DFT results

Task: estimate the PBEsol ΔSCF on r²SCAN+rVV10 geometries result for a surface Hf atom (bonded to 4 O and 2 F, and to P of the adsorbate; 1.0 Å below the adsorbate-free surface's top heavy atom) beside intact adsorbed PH3 on fluorinated monoclinic HfO2(001), with 7.6 bridging F per nm² (coverage 0.95 per nm²) (remark: its lab check passed, but had no case like this; one of several forms of this termination; the surface is metastable, as it has a lower form; less sure for a transition metal in a compound).
Answer: E_B(Hf 4f7/2) − E_B(substrate Hf 4f7/2) 0.03 eV